Computed values

RPBE//r²SCAN+rVV10 run on Cl/Ge(100)-(2×1) with Cl-Ge-Ge-Cl dimers, etch step (*Ge)2(*GeCl)GeCl + H2O(g) → (*Ge)2GeCl(OH) + *GeHCl (H2O breaking the Ge-Ge dimer bond), 1.28 nm² surface cell (remark: r2SCAN+rVV10 missed its lab check on barriers) finished: activation energy from the adsorbed state = 1.57 eV, transition-state energy relative to the separated reactants = 1.78 eV, back-reaction barrier = 0.27 eV, effective activation energy Ea,eff (greatest rise from any state to any later state) = 1.78 eV
r²SCAN+rVV10 run on amorphous-phase SiO2, reaction Si-O + NH3 → Si-NH2 + H-O of one molecule with one Si-O bond, at a typical Si–O–Si linkage of 126°, breaking bond 1.63 Å, target Si bonded to 4 O, leaving O to 2 Si (remark: barely checked against measurements; a learned potential made the glass; other bonds change too; probably about 0.2 eV too low, to judge by coupled cluster on molecules; includes the molecule's move from another atom, where it may react more easily) finished: activation energy relative to the molecule's lowest-energy state next to the bond = 2.03 eV
HSE06-D3(BJ)//r²SCAN+rVV10 run on amorphous Al2O3 with 7.2 OH per nm², reaction CH3S* + H2 → MeSH + H* at a full inhibitor layer of methanethiol (bound by MeSH + OH* → CH3S* + H2O; 4.5 per nm²), 1.11 nm² cell (remark: r2SCAN+rVV10 missed its lab check on layers' densities and losses; one patch of a glass that a learned potential made; the slab has a lower form) finished: activation barrier from the adsorbed state = 1.60 eV, transition-state energy relative to the separated reactants = 1.48 eV, energy change of reaction from isolated reactants to adsorbed products = 0.56 eV, ΔEr for non-interacting reactants going to non-interacting products = 1.29 eV, energy cost of desorbing the volatile by-product = 0.72 eV
r²SCAN+rVV10 run on H/Si(110), reaction Ga(CH3)3(g) + H* → Ga(CH3)2* + CH4(g) (exchange with a surface group; the two bonds swap partners) at a surface Si atom, 1.25 nm² supercell (remark: not checked against measurements) finished: activation energy from the adsorbed state = 1.23 eV, transition-state energy relative to the separated reactants = 0.81 eV, transition-state energy relative to the adsorbed products = 1.79 eV, effective activation barrier E_eff (maximum height of any state above any preceding state, desorption included) = 1.23 eV
ωB97M-V//r²SCAN+rVV10 run on amorphous Si3N4, surface groups: 4.3 NH2/nm² + 4.3 NH/nm², reaction N-H* + SiH(NMe2)3 → N-SiH(NMe2)2* + HNMe2 (SiH(NMe2)3 = tris(dimethylamino)silane), 1.16 nm² supercell (remark: r2SCAN+rVV10 missed its lab check on barriers; its edge-sharing tetrahedra may be unusually reactive; one patch of a glass that a learned potential made; the adsorbed and transition states count from slightly different forms of the surface; the slab has a lower form) finished: activation barrier from the adsorbed state = 1.42 eV
optB88-vdW//r²SCAN+rVV10 run on Mo(110) (clean surface), reaction C6H5* + H2 → C6H6 + H* at a full inhibitor layer of benzenethiol (bound by PhSH → C6H5* + S* + ½ H2; 2.0 per nm²), 1.54 nm² supercell (remark: r2SCAN+rVV10 missed its lab check on layers' densities and losses; a lower path may exist; the saddle may be that of another motion) finished: activation barrier from the adsorbed state = 0.29 eV, transition-state energy relative to the separated reactants = 0.20 eV, maximum barrier from a local minimum on the reaction path = 0.76 eV
RPBE//r²SCAN+rVV10 run on Co(0001) with a terrace Br coverage of 4.8 nm⁻², etch step *CoBr + *Br → CoBr2(g) (the Co is an adatom, and takes Br from the terrace), 0.84 nm² surface cell (remark: not checked against measurements) finished: forward activation energy = 0.05 eV
optB88-vdW//r²SCAN+rVV10 run on clean (100)-oriented TiN surface, reaction RuCp2 → C10H9Ru* + H* (by C-H scission, on the surface's metal atoms; RuCp2 = bis(cyclopentadienyl)ruthenium), 1.16 nm² supercell (remark: r2SCAN+rVV10 missed its lab check on barriers) finished: activation barrier from the adsorbed state = 1.43 eV, transition-state energy relative to the separated reactants = 0.68 eV